Computed values

According to r²SCAN, the (110) surface of Sc3TlN [Pm-3m] has a surface energy γ of 1.79 J/m². According to r2SCAN+rVV10, chalcopyrite copper indium telluride has a degree of elongation of the equilibrium particle shape of 1.12, a flatness of the Wulff construction of 1, a largest {hkl} Wulff area fraction of 52 %, an area-weighted mean surface energy from the Wulff construction of 0.50 J/m², a ΔEf (5 nm particle) of -0.212 eV/atom and an ECS sphericity of 0.92. According to r²SCAN, the (101) surface of TlBi₂O₆ [No. 136] has a surface energy γ of 0.74 J/m². At the r2SCAN+rVV10 level, BaAgSn₃ [No. 107] shows an atomic volume of 28.5 Å³/atom. At the r²SCAN level, interstitial hydrogen in Sr₂Pt₇Ga₁₂ [No. 174] shows a binding energy for single-H insertion of -0.18 eV, a ΔV_rel(H_i) of 4.8 Å³ and a change in total magnetization of the cell upon insertion of one H atom of 0.00 μB. According to the study of doping limits (r2SCAN+rVV10, against HSE06's band edges), wurtzite-derived Zn₂PN₃ has a depth of the n-type pinning level below the bottom of the conduction band of 0.73 eV, a p-type doping limit above the VBM of 0.49 eV and a doping limit (lesser of n-type and p-type) of 0.49 eV. At the r²SCAN level, the (102) surface of HoCoC [P42/mmc] shows a surface energy γ of 2.00 J/m². At the HSE06 with spin-orbit coupling level, Nb₃SBr₇ [No. 156] shows a minimum direct gap minus fundamental gap from HSE06 with spin-orbit coupling of 0.00 eV and a SOC-induced band gap narrowing (HSE06) of 0.00 eV.